Calculated properties

| crystal | symmetry | functional | density of states within about 0.2 eV of the Fermi level [states/eV per atom] | shear modulus (Hill average) [GPa] | Young's modulus (Hill average) [GPa] | elastic constant C11 [GPa] | elastic constant C12 [GPa] | elastic constant C13 [GPa] |
|---|---|---|---|---|---|---|---|---|
| Ru$_3$Sb | #194 | PBEsol | 1.596 | 30.62 | 88.36 | 299.8 | 249.8 | 200.5 |